Simulation summary

Compound	Symmetry	System	Method	Remark	Result
Sr3CaAl4O10	P1	-	r²SCAN	-	formation enthalpy -3.28 eV atom⁻¹
Al4 Cu5 Ni1	P3m1	substitutional In impurity at the Al site (In_Al) (site 2 of 4), 8.33% In doping	GGA-PBEsol	-	density of states within about 0.4 eV of the Fermi energy 0.486 states/eV per atom; spin polarization ratio near the Fermi energy -9.79 %; largest on-site spin moment 0.249 Bohr magnetons
(11-20) Bi1 I1 Sr2 surface	R-3m	4.9 Å thick film	GGA-PBEsol	-	ionization potential (IP) 3.78 eV
Sn2S2SeTe	Pm	sheet, 1 layer	r2SCAN+rVV10	doubtful	electron affinity 5.70 eV
Ag2 O4 P1	I4/mmm	neutral interstitial H atom (H_i), relative to the pure elements, supercell of 28 atoms	mBEEF	doubtful: it includes the strain energy of another functional's geometry	formation energy -1.60 eV
(11-20) Hg1 In4 P4 S1 surface	R3m	4.2 Å thick film	N12-SX	-	calculated bandgap energy 2.62 eV
Ga1 In1 N4 Sc2	Pmmm	substitutional C impurity at the N site (C_N) (next to 2 Ga and 4 Sc), 1/16 substitution	r²SCAN	-	cell parameter a 3.164 Å; b-axis lattice constant 4.535 Å; c-axis length 6.349 Å; average bond length at the dopant site (6 nearest neighbors) 2.211 Å; per-atom volume change ΔV/V0 1.155 %
Ag5 Zr1	C2/m	-	EAM (force field)	-	lowest Γ-point phonon frequency excluding acoustic modes (imaginary reported as negative) 60.16 1/cm
(110) Co1 Y2 Zn1 surface	Fm-3m	7.2 Å thick film	LDA	-	work function Φ 3.55 eV
WMo11	Immm	neutral W-on-Mo antisite (site 2 of 5), 24-atom cell	HSE	-	density of states within about 0.4 eV of the Fermi energy 0.441 states/eV per atom
Pd1 Pt4 Ti5	P4/mmm	-	EAM (force field)	-	bulk elastic modulus 152 GPa
Ir1 O6 Rh1 Sr1	P312	-	rev-vdW-DF2	-	calculated bandgap energy 0.00 eV